Formula & Space group & Case & Functional & Remark & Isotropic ⁴⁷Ti hyperfine coupling a [MHz] \\
\hline
tetragonal SrTiO3 & I4/mcm & W on Ti's site, charge +1, spin 1/2, about C1 symmetry, nucleus: Ti with 6 O at 1.88 to 2.03 Å, 3.95 Å from the atom with the most spin & DD-PBE0 on HSE06 geometries & hardly checked against measurements for such a metal; much of the isotropic part may be the PAW potential's error; some of the distortion may be the host's own; the orbital term is left out, and may be large & 3.51 \\